First-principles data

VNiP (F-43m), (110) surface, 9.5 Å film; PBEsol; mean density of states in a window of roughly ±0.2 eV centred on EF 1.188 states/eV per atom; DOS spin polarization near EF 59.48 %; maximum site-projected spin moment 1.653 μ_B
ordered CdS0.25Se0.75(010) surface (#8), 4.3 Å film; revPBE+D3(BJ); valence band maximum below the vacuum level 5.80 eV
In2Ga2SSe3 (Cm), sheet, 1 layer; LDA (remark: doubtful); valence band maximum below the vacuum level 6.10 eV
Cd2HgZn2S5 (#160); PBE; average volume per atom 23.8 Å³/atom